We ran r2SCANh on PbNi2V2O8 (space group I41cd) and found that its net spin moment is 0.00 Bohr magnetons per atom. We ran r2SCAN on InNb2S4 (space group No. 44) and found that its shear modulus is 28 GPa and its modulus of elasticity in tension is 71 GPa. When MgAl2GeN4 (space group No. 121) is calculated with the Bethe-Salpeter equation (on r2SCAN's bands), the BSE binding energy of the lowest singlet exciton is 0.188 eV, the oscillator strength of the first bright exciton along its strongest polarization direction is 1.5 per nm³, the total oscillator strength of the first bright excitonic transition is 1.00 per nm³, the offset above S_1 of the lowest singlet exciton that is not optically dark is 0.000 meV and the first bright exciton energy above S_1 is 0.000 meV. When BaPd2In3 (space group No. 63) is calculated with isotropic Eliashberg theory in PBEsol, the superconducting T_c within the isotropic approximation to Eliashberg theory is 0.3 K. When Fe2B2O5 (space group P-1) is calculated with Boltzmann equation in r2SCAN+U (remark: without scattering by spins), the lattice thermal conductivity anisotropy κ_max/κ_min at 300 K (r2SCAN+U) is 1.46, the lowest directional κ_L at 300 K (r²SCAN+U) is 3.13 W/m-K and the Tr(κ_ph)/3 at 300 K from the phonon Boltzmann equation at the r2SCAN+U level is 3.78 W/m-K. When Ni3Sb2Te2 (space group No. 8) is calculated with r2SCAN+rVV10, the mass per unit volume is 8.19 g/cm^3, the formation energy with respect to competing phases is 57 meV/atom, the cohesive energy of the solid is 3.81 eV per atom and the electronic DOS g(E_F) is 0.47 per eV per atom. When In2AlN3 (space group Cmc21) is calculated with r2SCAN, the hydrostatic charge constant (d_h) is 0.8 pC/N, the minimum principal piezoelectric strain coefficient for a field along the polar axis is -3.4 pC/N, the maximum shear piezoelectric coefficient is 9.5 pC/N and the max. thickness-shear k² is 7.0 %. When GeSi2Te6 (space group No. 15) is calculated with r2SCAN+rVV10, the shear modulus is 13 GPa and the modulus of elasticity in tension is 32 GPa. When CaBi4O9 (space group No. 13) is calculated with r2SCAN, the vertical energy gap from the conduction band edge to the next band up is 0.32 eV, the closest approach in energy of the top valence band to the next lower band around the VBM is 0.00 eV, the m_h* along the lightest direction is 1.78 m0, the maximum eigenvalue of the hole effective-mass tensor is 6.93 m0, the magnitude of the exchange splitting of the valence band edge is 0.00 eV and the energy separation to the next band at the valence band maximum is 0.03 eV. When BaSm2O4 (space group Pnma) is calculated with r2SCAN, the mean atomic volume is 16.6 Å^3/atom. When Pd2SnBi (space group No. 59) is calculated with r2SCAN+rVV10, the ΔE_f is -0.41 eV per atom. When FeNiAs4 (space group P21/c) is calculated with r2SCAN, the largest local moment is 1.07 μ_B, the magnetization is 0.00 T, the absolute value of the spin polarization at E_F is 0.00 % and the ferromagnetic stabilization energy relative to the lowest competing magnetic order is -48 meV per magnetic atom. When RhCuGa2 (space group No. 67) is calculated with r2SCAN, for the best-conducting or the mean polarisation, the photon energy at which the interband ε_2 reaches 1 for the best-conducting or the mean polarization is 0.34 eV. We ran r2SCAN on LaCo6Si4 (space group No. 187) and found that its largest local moment is 0.94 μ_B, its magnetization is 0.00 T, its absolute value of the spin polarization at E_F is 0.00 % and its ferromagnetic stabilization energy relative to the lowest competing magnetic order is -21 meV per magnetic atom. When Ba5Ag2 (space group No. 15) is calculated with r2SCAN (remark: the magnetic order is undecided), the largest local moment is 0.06 μ_B, the magnetization is 0.02 T and the absolute value of the spin polarization at E_F is 11 %. We ran r2SCAN on Ba2AmTiO6 (space group No. 123) and found that its incompressibility is 150 GPa. When BaIn2Te4 (space group No. 66) is calculated with r2SCAN, the high-frequency dielectric constant is 7.18, the frequency of the lowest Γ-point optical mode is 30 cm⁻¹, the highest zone-centre phonon wavenumber with the longitudinal-optical (LO) correction is 193 cm⁻¹ and the largest principal static dielectric constant is 13.6. When Zr4Rh2N (space group No. 227) is calculated with r2SCAN, the net spin moment is 0.00 Bohr magnetons per atom. We ran HSE06 on BiInSe3 (space group No. 160) and found that its hole Fermi surface complexity factor (HSE06) is 2.3, its m_h* in the lightest direction (HSE06) is 0.29 m0, its largest principal hole effective mass (HSE06) is 0.45 m0, its minimum same-k energy spacing between the topmost valence band and the next near the valence band maximum in HSE06 is 0.76 eV, its assured hole Fermi surface complexity factor (HSE06) is 2.3 and its assured DOS mass m_d* for holes from HSE06 is 0.66 m0. We ran PBEsol on Sr4PtCu3 (space group No. 25) and found that its mass per unit volume is 5.75 g/cm^3, its formation energy with respect to competing phases is 39 meV/atom and its electronic DOS g(E_F) is 0.48 per eV per atom. When Ga2SiS (space group No. 122) is calculated with r2SCAN's bands fitted to HSE06's (with spin-orbit coupling), the band-gap energy of the bands employed, from HSE06 with spin-orbit coupling (SOC) is 2.07 eV. We ran r2SCAN on Rh2Cu (space group No. 164) and found that its mass per unit volume is 11.35 g/cm^3, its formation energy with respect to competing phases is 48 meV/atom, its cohesive energy of the solid is 4.88 eV per atom and its electronic DOS g(E_F) is 1.00 per eV per atom. When a Sm6SbO12(31-42) slab (space group No. 148) is calculated with r2SCAN (remark: perhaps lowered by a distortion), the surface energy γ is 1.08 J/m^2. When the (112) surface of HfTiIr (space group Imma) is calculated with r2SCAN, the surface energy γ is 2.46 J/m^2. When Al2SnTe (space group No. 122) is calculated with r2SCAN+rVV10, the κ_lat along the a axis at 300 K from the phonon Boltzmann equation in r2SCAN is 19.24 W/m-K, the κ_lat,b (300 K, BTE, r2SCAN) is 19.24 W/m-K, the c-axis κ_lat at 300 K from first-principles Boltzmann transport (r²SCAN) is 16.60 W/m-K, the mean free path above which phonons carry half of the heat at 300 K (Boltzmann transport, r²SCAN) is 254.0 nm, the isotopically pure average lattice thermal conductivity at 300 K (r2SCAN, BTE) is 19.47 W/m-K and the four-phonon (4ph) share of scattering among the phonons responsible for heat transport at 300 K from the Peierls–Boltzmann equation in r2SCAN is 14.0 %. When CdZn2S3 (space group Cmc21) is calculated with r2SCANh, the ΔE_f is -0.96 eV per atom. We ran derived from AMSET without the carriers' screening of phonons (r2SCAN's bands fitted to HSE06's, with spin-orbit coupling), and from the phonons' Boltzmann equation (r2SCAN) on AgMg2GaSe4 (space group No. 31) (temperature: 300) and found that its peak n-type ZT at 600 K with the lattice thermal conductivity scaled from 300 K is 0.2121. We ran r2SCAN on PrMo2Si2C (space group P4/mmm) and found that its mass per unit volume is 6.86 g/cm^3, its formation energy with respect to competing phases is 0 meV/atom and its electronic DOS g(E_F) is 0.46 per eV per atom. When K3TaO4 (space group No. 42) is calculated with Boltzmann equation in r2SCAN, the ratio of coherence conductivity κ_c to total lattice thermal conductivity κ_L at 300 K (BTE with the r2SCAN functional) is 20.79 %, the lattice thermal conductivity anisotropy ratio κ_max/κ_min at 300 K (BTE, r2SCAN) is 1.77, the κ_lat along the lowest-conductivity axis (T = 300 K, BTE, r²SCAN) is 0.89 W/m-K, the mean relative phonon linewidth at 300 K (BTE, r2SCAN) is 7.09 % and the average lattice thermal conductivity at 300 K (r2SCAN) is 1.18 W/m-K. When InSe2 (space group P21/c) is calculated with r2SCAN+rVV10, the net spin moment is 0.00 Bohr magnetons per atom. When ZrP2Se6 (space group No. 146) is calculated with r2SCAN+rVV10, the shear modulus is 13 GPa and the modulus of elasticity in tension is 30 GPa. When KNOF2 (space group No. 62) is calculated with r2SCAN+rVV10, the mean atomic volume is 15.0 Å^3/atom.